Computed values

[GGA-PBE] CrLiC2O6 in R32 (remark: doubtful): hole conductivity effective mass (directional harmonic mean) = 5.023 m_e, maximum spin magnetic moment on a single atom = 2.856 Bohr magnetons
[r²SCAN] CdPbTe2 in I4/mcm: hole conductivity effective mass (directional harmonic mean) = 1.101 m_e
[GGA-PBEsol] zirconium titanate (ZrTiO4) in C2/m (remark: doubtful): hole conductivity effective mass (directional harmonic mean) = 2.208 m_e
[LAK] Zr2SrBaO6 in Pmm2, +1.5% equibiaxial strain in (001), other strain components zero (remark: doubtful): hole conductivity effective mass (directional harmonic mean) = 1.431 m_e
[GGA-PBEsol] paraelectric lithium tantalate, at 8 GPa: hole conductivity effective mass (directional harmonic mean) = 0.705 m_e
[GGA-PBEsol] GeSi2O6 in C222, -0.5% [100] uniaxial strain (remark: doubtful): hole conductivity effective mass (directional harmonic mean) = 2.837 m_e
[GGA-PBEsol] InKP2S7 in C2 (remark: doubtful): hole conductivity effective mass (directional harmonic mean) = 1.088 m_e
[GGA-PBEsol] SnZrPb2O6 in Cm, ε_biax = +1.2% in the (001) plane (remark: doubtful): hole conductivity effective mass (directional harmonic mean) = 0.698 m_e
[LDA] InScN2 in R-3m: hole conductivity effective mass (directional harmonic mean) = 0.410 m_e
[LDA] Pt2SnS6 in P-31m: hole conductivity effective mass (directional harmonic mean) = 0.717 m_e
[GGA-PBE] Sb2SeTe2, atomically thin sheet: hole conductivity effective mass (directional harmonic mean) = 0.625 m_e
[rSCAN] GaYN2 in P3m1 (remark: doubtful): hole conductivity effective mass (directional harmonic mean) = 1.624 m_e